DFT results

Calculations on the gas-phase reaction BiMe3 + HF → BiMe2F + CH4 with transition-state theory on ωB97M-V//PBE0-D3(BJ) (remark: not checked against measurements; the barrier from the reactants' complex may be much higher) yield a log10 of the rate per molecule in s⁻¹ under 100 Pa of the co-reactant (200 °C) of -7.5, a log10 of the rate per molecule in s⁻¹ under 100 Pa of the co-reactant (300 °C) of -5.5 and a log10 of the rate per molecule in s⁻¹ under 100 Pa of the co-reactant (400 °C) of -4.2.
With optB88-vdW//rev-vdW-DF2, we obtain for CH$_4$ adsorbed on the Ir(111) surface precovered with 5.8 × 10^14 CH$_3$C/cm² (surface cell area 1.03 nm²) (remark: the same calculation in rev-vdW-DF2 missed its lab check on clean surfaces) an adsorption energy (negative if bound) of -0.30 eV and a change in adsorption energy from the clean surface (positive if weaker) of -0.12 eV.